Simulation summary

## MgAg2GeSe4 in Ama2
revTPSS results
density of states within about 0.4 eV of the Fermi energy: 0.393 states/eV per atom

## GaBi5 in C2/c, #15, P = 6 GPa
rev-vdW-DF2 results
density of states within about 0.4 eV of the Fermi energy: 0.524 states/eV per atom

## Cd3Ag2Zn2P4 in P-3m1, #164
PBEsol results
density of states within about 0.4 eV of the Fermi energy: 0.247 states/eV per atom

## Sr3CaAu6Ag2 in F222, #22, P = 2 GPa
GAM results
density of states within about 0.4 eV of the Fermi energy: 0.332 states/eV per atom

## Pt3Cu2Al in Cmmm, #65
LDA results
density of states within about 0.4 eV of the Fermi energy: 0.370 states/eV per atom

## FeCo3Si2 in C2/m, #12, C2/m configuration, 41% heteroatomic pairs
HSE06 results
density of states within about 0.4 eV of the Fermi energy: 0.247 states/eV per atom
spin polarization around the Fermi energy: -1.30 %
maximum local spin moment: 2.201 μ_B

## MoCo in Pmma, #51
PBEsol results
density of states within about 0.4 eV of the Fermi energy: 0.988 states/eV per atom

## Mg4Co8Al3Si in Pm-3m, #221
OFR2 results
remark: doubtful
density of states within about 0.4 eV of the Fermi energy: 0.628 states/eV per atom

## CdMnOS in Pmmn, spins up-up-down-down
WC results
density of states within about 0.4 eV of the Fermi energy: 0.409 states/eV per atom
maximum local spin moment: 3.677 μ_B
energy relative to the ferromagnetically initialized state: 1.351 meV per Mn atom

## Ti2Ta2SSe7 in P3m1, #156, in the Hf2Ta2SSe7 lattice
rev-vdW-DF2 results
density of states within about 0.4 eV of the Fermi energy: 0.495 states/eV per atom

## Ti2ZrMoS8 in P2/m, #10
HSE06 results
density of states within about 0.4 eV of the Fermi energy: 0.107 states/eV per atom
spin polarization around the Fermi energy: 78.78 %
maximum local spin moment: 1.501 μ_B

## Cs3NiO2 in P4_2/mnm, #136
r2SCAN results
density of states within about 0.4 eV of the Fermi energy: 0.464 states/eV per atom
spin polarization around the Fermi energy: -99.93 %
maximum local spin moment: 0.800 μ_B

## MnAg10 in C2/m
r2SCAN results
density of states within about 0.4 eV of the Fermi energy: 0.275 states/eV per atom
spin polarization around the Fermi energy: -9.59 %
maximum local spin moment: 4.224 μ_B

## WCo2Pt in I4/mmm, #139, P = 5 GPa
vdW-DF2 results
density of states within about 0.4 eV of the Fermi energy: 1.011 states/eV per atom
maximum local spin moment: 0.696 μ_B

## Cd7S5SeTe in R3m, #160
LDA results
density of states within about 0.4 eV of the Fermi energy: 0.154 states/eV per atom

## MnPd2Al4 in R-3m, #166, without spin polarization
HSE06 results
density of states within about 0.4 eV of the Fermi energy: 0.386 states/eV per atom